Computed values

formula  system  functional  remark  ¹³⁹La isotropic hyperfine coupling constant [MHz]  lanthanum-139 axial hyperfine parameter b (with A∥ = a + 2b) [MHz]
hexagonal La2O3  nearest-neighbor O_i–Y_La pair, charge -1, spin 1/2, about Cs symmetry, nucleus: La with 7 O at 2.35 to 2.73 Å, 3.93 Å from the atom with the most spin  r2SCAN on HSE06 geometries  this charge is never the stable one; the isotropic part lacks core polarization  29.6  11.4